First-principles data

Formula; Case; Functional; Remark; Result
α-cristobalite SiO2(101) with a single-silanol density of 4.9 nm⁻²; "band of the Si-O stretch of OH bonded to Si (mixed with the bend of OH bonded to Si; motion of the slab's own bonds; 7 modes per cell) at the reacting site before the step O-SiMe3* + BCl3 → O-BCl2* + SiMe3Cl (earlier: SiMe3(NMe2) binds at O-H and loses NMe2 as HNMe2), cell covering 1.6 square nanometres"; r2SCAN+rVV10; not checked against measurements; IR band intensity per simulation cell (electric field along the surface normal) 580 km/mol
baddeleyite-type HfO2; N_O-Zr_Hf, charge +2, spin 1/2, on the O site with 3 Hf at a mean 2.08 Å, about C1 symmetry, nucleus: Hf with 7 O at 2.06 to 2.28 Å, 3.09 Å from the atom with the most spin; DD-PBE0 on HSE06 geometries; the isotropic part lacks core polarization; "isotropic hyperfine coupling constant of ¹⁷⁷Hf 17.4 MHz; ¹⁷⁷Hf anisotropic hyperfine parameter b (A∥ = a + 2b) 1.63 MHz"